Calculated properties

formula	space group	system	measured	functional	remark	result
trigonal Se	P3121	-	band gap = 1.74 eV (hexagonal, 300 K)	r2SCAN+D4	-	calculated widest gap near the Fermi level 1.127 eV; calculated gap between filled and empty levels 1.127 eV
Al3AsInPSb2	#25	-	-	revTPSS	-	calculated widest gap near the Fermi level 0.618 eV; calculated gap between filled and empty levels 0.618 eV
In3N4Sc	#221	neutral point defect V_N (next to 4 In and 2 Sc), periodic cell with 32 atoms	-	DFT-PBEsol	-	mean outward shift of the defect site's first shell of neighbours 0.025 Å; largest shift of a host atom 0.153 Å
Al2Ni	#164	neutral point defect H_i, periodic cell with 27 atoms	-	DFT-r2SCAN	-	largest shift of a host atom 0.061 Å
LaO8Ta2Y	#3	neutral point defect Y_Ta (site 2 of 2), vs. pure elements, 24 atoms/cell	-	vdW-DF-cx	doubtful: it includes the strain energy of another functional's geometry	defect formation energy 3.94 eV
IrPdSi2(100) surface	#31	film 3.5 angstroms in thickness	-	DFT-r2SCAN	-	work function 4.73 eV
PdNiSi2	Pmc21	(010) surface, 5.8 Å film	-	DFT (LDA)	-	work function 4.46 eV
Ba2NbO6Ru	#225	-	-	DFT-r2SCAN	-	volume 13.3 Å³ per atom
GeSn(11-20) surface	#156	6.5-Å-thick slab passivated with hydrogen	-	DFT-PBE	-	calculated smallest direct gap 1.225 eV
CHfN2Ti2(010) surface	#71	film 4.4 angstroms in thickness	-	DFT-r2SCAN	-	surface energy 1.68 J/m²
theta-alumina(100) surface	-	film 17.4 angstroms in thickness	Al2O3 (phase not stated): mean surface energy = 0.905 J/m² (polycrystal)	DFT-PBE	-	surface energy 0.61 J/m²
As2GaIn5P4	#1	neutral point defect V_P (site 2 of 4), periodic cell with 24 atoms	-	DFT-PBEsol	doubtful	net spin moment of the cell 0.195 μB; largest spin moment on one atom 0.018 μB
GaNbO4	Cmmm	(010) surface, 10.0 Å film	-	DFT-PBE	doubtful: it includes the strain energy of another functional's geometry	surface energy 0.23 J/m²
ScInO3	R3c	-	-	DFT-PBEsol	-	shear modulus (Hill average) 70.70 GPa; Young's modulus (Hill average) 187.0 GPa; elastic constant C11 294.9 GPa; elastic constant C12 154.0 GPa; elastic constant C13 118.7 GPa; elastic constant C33 230.0 GPa
gold	-	film with its surfaces parallel to the (110) planes, thickness of about 9 Å, with substitution of the outermost Au by Ag	-	DFT-PBE	-	density of states within about 0.2 eV of the Fermi level 0.324 states/eV per atom
chalcopyrite As2BeSi	-	neutral point defect V_Si, periodic cell with 32 atoms	-	r2SCAN+D3(BJ)	doubtful: the cell, or its vacuum, may be too small for this result	calculated widest gap near the Fermi level 1.004 eV; calculated gap between filled and empty levels 1.004 eV
AlO6Y3	#146	point defect Zn_Al, 1/4 substitution	-	DFT-PBEsol	-	net spin moment of the cell 0.999 μB; largest spin moment on one atom 0.112 μB
ReSb4(010) surface	#2	film 6.5 angstroms in thickness	-	DFT-PBEsol	-	density of states within about 0.2 eV of the Fermi level 0.551 states/eV per atom
geikielite (magnesium titanate)	-	point defect N_O, x_N = 16.7%	-	DFT-PBEsol	-	lattice constant a 5.067 Å; lattice constant c 14.01 Å; mean distance from the doped site to its 4 nearest neighbours 2.099 Å; change in volume per atom 2.407 %
CdMgSe2(11-20) surface	#156	film 8.6 angstroms in thickness	-	PBE+D3	-	calculated smallest direct gap 2.099 eV
Cd3Mg3S8Zn2	#6	-	-	DFT (LDA)	-	mean distance from Zn to its 4 nearest neighbours 2.334 Å; mean distance from Cd to its 4 nearest neighbours 2.490 Å
Al4S2SeTe	#156	neutral point defect V_Al (site 4 of 4), periodic cell with 32 atoms	-	DFT-HSE06	-	calculated gap between filled and empty levels 0.000 eV
B2 AlSc	-	-	-	PET-OMat-S (machine-learned potential)	-	bulk modulus 77 GPa
C3HfTa2(001) surface	#71	film 9.6 angstroms in thickness	-	r2SCAN+rVV10	-	work function 4.39 eV